First-principles data

Formula	Space group	Method	Energy of formation [eV per atom]
SrCuGaF6	C2	r²SCAN	-2.92
Hf3Ir2Zn	Cmmm	r²SCAN	-0.74
Ca₃Y₃AgS₈	#166	r²SCAN	-2.11
Ca3CuZn8	R3m	r²SCAN	-0.17
SrBi₄Fe₅O₁₅	#1	r2SCAN+U	-1.65
Hf2Ni3Al9	C2/c	r²SCAN	-0.50
BaPb4Cl10	R-3m	r2SCAN+rVV10	-1.74
RuW2Te4	P1	r2SCAN+rVV10	-0.17
ordered RbCd₀.₅Zn₀.₅Cl₃	#148	r2SCAN+rVV10	-1.80
La₃Ga₄Si₄	#12	r²SCAN	-0.56
Ni2IrPdSi2	P4mm	r²SCAN	-0.60
CoPt₂	#139	r²SCAN	-0.15
SrGe2	R-3m	r²SCAN	-0.54
BiMg₂AlO₆	#146	r²SCAN	-2.32
Cu₂NpI₆	#12	r2SCAN+rVV10	-0.68
Sr₃GaTi₂O₉	#164	r²SCAN	-3.04